Computed values

crystal	space group	functional	theoretical band gap [eV]
Fe3Se8	R-3	DFT-HSE06	0.0